Calculated properties

Compound	Symmetry	System	Theory	Remark	Result
Sc3InC	R-3m	Tl substituting for In, 1 in 7	PBEsol	doubtful: the average over energy may be far from the value at the Fermi level itself, and can even change the other way	electronic density of states near the Fermi level (within about 0.4 eV) 0.319 states/eV per atom
YTlSSe(11-20) surface	No. 186	6.0 Å film	HSE06	-	⟨d_NN⟩ 2.747 Å; distance between the top and bottom atomic planes of the slab 5.505 Å; shortest nearest-neighbor distance 2.591 Å
Mg2ZnBN3	No. 194	-	PBEsol	doubtful	orientationally averaged electronic relative permittivity ε_r,∞ 4.926; orientationally averaged refractive index in the long-wavelength limit 2.220
Pt3Au2Cu4(1 0 0) surface	No. 12	8.0 Å film	r2SCAN	-	work function φ 4.85 eV